Computed values

Calculations on Rh in place of one Si atom 5.6 Å below the Si-terminated ZrSi2(021) surface (axes c < a < b) with rev-vdW-DF2 yield a height of Rh relative to the top atomic plane of the clean surface of -5.64 Å, an off-center displacement of Rh of 0.17 Å, a closest rhodium–silicon contact distance of 2.40 Å, a closest rhodium–zirconium contact distance of 2.75 Å, a net Bader charge of Rh of -1.24 e and a max. host atom displacement of 0.24 Å.